According to r²SCAN+rVV10, a wurtzite-phase AlN(0001) layer between two copper (001) contacts held at the same potential (monodomain ferroelectric 8 cation layers thick, fcc Cu strained to be commensurate with it, sharp interfaces, layers indexed from the interface where P points into the film) (remark: not checked against measurements; the electrode is strained by up to 6.4%) has a g(EF) for cation layer 1 of 0.0031 per eV per cation, a g(EF) for cation layer 2 of 0.00092 per eV per cation, a g(EF) for cation layer 3 of 8.5e-05 per eV per cation, a g(EF) for cation layer 4 of 2.9e-05 per eV per cation, a g(EF) for cation layer 5 of 9.6e-05 per eV per cation and a g(EF) for cation layer 6 of 0.00043 per eV per cation.

At the LDA level, Ge-substituted Pca2₁ Hf0.5Zr0.5O2, 6.25% of cation sites (Hf15Zr15Ge2O64 SQS supercell, one configuration, matched to the polar phase's (111) plane at -2% biaxial strain, own lowest-energy orientation) (remark: not checked against measurements) shows a calculated electronic band gap (counting any defect levels) of 3.7 eV.

According to HSE06 on r²SCAN geometries, an O atom (bonded to 3 Ga; to 1 In and 2 Ga without the defect; 3.24 Å from the defect) at interstitial H (charge -1; as a hydroxyl; nearest metals In at 2.6 Å, Zn at 2.6 Å, Ga at 2.7 Å, Ga at 2.8 Å and In at 3.0 Å) in amorphous InGaZnO4 (remark: such values missed their lab check; a learned potential made the glass; metals trap two of the electrons, and in HSE06 such forms are almost never as stable as charge +1; includes a lasting rearrangement of the glass) has a nuclear quadrupole coupling constant C_Q of ¹⁷O of 5.40 MHz.

According to r²SCAN+rVV10, the reaction O-H* + Mo(PhEt)2 → O-Mo(PhEt)(PhEt·H)* (Mo(PhEt)2 = bis(ethylbenzene)molybdenum) at a full inhibitor layer of acetic acid (bound by AcOH + OH* → C2H3O2* + H2O; 3.4 per nm²) on amorphous SiO2 with 4.1 OH per nm² (1.45 nm² cell) (remark: not checked against measurements; a spectator ligand has slipped on or left its metal; one patch of a glass that a learned potential made; the slab has a lower form) has a TS energy relative to separated reactants of 1.28 eV, an activation energy from the adsorbed state of 1.99 eV, a shift of the transition-state energy by the inhibitor, inhibited less uninhibited surface, each at its best site of 1.38 eV and a ΔEr for forming the adsorbed products from the non-interacting reactants of 1.20 eV.